Simulation summary

formula & symmetry & system & theory & remark & result & experimental value \\
\hline
fluorite CdF$_{2}$ & Fm-3m, no. 225 & (110) face, 5.6 Å thin film & GLLB-SC & - & calculated E$_{g}$ 6.34 eV & bulk CdF2 (cubic fluorite, Fm-3m): band gap 8.0 eV \\
YRu3AlSi & P-6m2 & Lu substituting for Y, 1 in 6 & PBEsol & - & density of states within about 0.4 eV of the Fermi energy 0.923 states/eV per atom & - \\
Fe$_{2}$Co & Fmmm, no. 69 & - & r2SCAN & - & calculated E$_{g}$ 0.00 eV & - \\
Al$_{4}$B$_{4}$N$_{4}$AsP$_{3}$ & P-6m2, no. 187 & - & PBE+D3(BJ) & - & G$_{H}$ 49.14 GPa; E$_{Hill}$ 123.0 GPa; elastic constant C$_{11}$ 433.6 GPa; elastic constant C$_{12}$ 159.6 GPa; elastic constant C$_{13}$ 0.44 GPa; elastic constant C$_{33}$ 32.83 GPa & - \\
CdSnTe$_{2}$ & P2/m, no. 10 & neutral Sn antisite on the Te site (site 4 of 4), 24-site supercell & PBE & - & mean radial displacement of the defect's first coordination shell (positive outward) -0.074 Å; largest atomic shift in the host crystal 0.333 Å & - \\
tetragonal MoO$_{2}$ & - & (001) face, 8.0 Å thin film & PBE & doubtful: the cells may differ in a second way, such as a distortion that only some of them made, so their differences needn't come from the stated change & mean distance to the closest neighbouring atom 1.917 Å; closest atom–atom distance 1.890 Å & - \\
CdHgSSe & P3m1 & (11-20) surface, 4.2 Å film & LDA & - & E$_{vac}$ − E$_{CBM}$ 4.15 eV & - \\
In2AlNP2 & P3m1 & (11-20) surface, 7.7 Å film & HSEsol & - & E$_{vac}$ − E$_{CBM}$ 4.24 eV & - \\
Ta$_{2}$O$_{5}$ & Cmmm, no. 65 & (010) face, 6.6 Å thin film & PET-OMat-S (machine-learned potential) & - & specific surface energy 0.65 J/m2 & - \\
Cs2O & R-3m & (11-20) surface, 8.5 Å film & LDA & - & ionisation energy 1.87 eV & - \\
Sn$_{3}$SiO$_{8}$ & P2/m, no. 10 & - & optB88-vdW & - & electron effective mass m* 0.20 mₑ & - \\
Al$_{3}$B$_{5}$N$_{8}$ & Cm, no. 8 & neutral B antisite on the Al site (site 2 of 3), relative to the pure elements, supercell of 32 atoms & LDA & doubtful: it includes the strain energy of another functional's geometry & formation enthalpy 0.07 eV & - \\
ZrO$_{2}$ & Pca2$_{1}$, no. 29 & (100) face, 10.5 Å thin film & PBEsol & - & E$_{vac}$ − E$_{CBM}$ 3.82 eV & ZrO2 (phase not stated): electron affinity 2.07 eV \\
hcp Ni & P6$_{3}$/mmc, no. 194 & (11-20) face, 6.2 Å thin film & PBE & - & mean distance to the closest neighbouring atom 2.395 Å; slab thickness d between the centres of the outermost atoms 4.765 Å; closest atom–atom distance 2.383 Å & - \\
BaSrHfZrO$_{6}$ & P4/mmm, no. 123 & substitutional Sb impurity at the Zr site, 1 in every 4 substituted & PBE & doubtful: it includes the strain energy of another functional's geometry & substitutional energy 7.80 eV & - \\
alpha-quartz SiO$_{2}$ & P3$_{2}$21, no. 154 & (0001) face, 12.7 Å thin film & LDA & - & E$_{vac}$ − E$_{CBM}$ 4.95 eV & SiO2 (amorphous): electron affinity 0.9 eV (300 K, approximate) \\
pyrite-type PdSe$_{2}$ & - & neutral Se interstitial, 24-site supercell & vdW-DF-cx & - & density of states within about 0.4 eV of the Fermi energy 0.493 states/eV per atom & - \\
clausthalite (PbSe) & - & (001) face, 18.5 Å thin film & HSE06 & - & calculated minimum direct band gap 1.144 eV & bulk PbSe (rocksalt, Fm-3m): smallest direct gap 0.29 eV (300 K) \\
CoCu & P-3m1, no. 164 & - & PBEsol & without LO-TO splitting & highest phonon wavenumber at q = 0 (without LO–TO splitting) 312 1/cm & - \\
CdZnS$_{2}$ & P3m1, no. 156 & - & HSEsol & - & calculated maximum bandgap in the neighbourhood of the Fermi energy 2.366 eV; calculated electronic gap between occupied and empty levels 2.366 eV & - \\
Ga$_{4}$Al$_{2}$P$_{5}$As & Cm, no. 8 & - & PBEsol & - & static ε$_{r}$ 12.1 & - \\
Sn$_{2}$GeSeTe$_{2}$ & P3m1, no. 156 & - & rSCAN & - & calculated maximum bandgap in the neighbourhood of the Fermi energy 0.527 eV; calculated electronic gap between occupied and empty levels 0.527 eV & - \\
AgCuIn$_{2}$Se$_{4}$ & I-4, no. 82 & neutral Cu antisite on the Ag site, relative to the pure elements, supercell of 32 atoms & MACE-MPA-0+D3(BJ) (machine-learned potential) & - & formation enthalpy -0.02 eV & - \\
6H-ZnS & - & (10-10) face, 7.7 Å thin film & LDA & - & E$_{vac}$ − E$_{CBM}$ 4.23 eV & ZnS (zincblende, F-43m): electron affinity 3.9 eV \\